{"compound": "B2NP", "space_group": "I-42d", "method": "vdW-DF-C09", "calculated Eg (direct) [eV]": 2.328}
{"compound": "monoclinic gallium(III) oxide", "method": "HSE06@PBE", "calculated Eg (direct) [eV]": 4.013, "measured": "smallest direct gap = 4.9 eV (β, ARPES)"}
{"compound": "cubic K3OI", "space_group": "Pm-3m, No. 221", "method": "PBEsol+D3(BJ)", "calculated Eg (direct) [eV]": 1.254}
{"compound": "rhombohedral Ba2AsCl", "space_group": "R-3m, No. 166", "method": "r²SCAN", "calculated Eg (direct) [eV]": 1.394}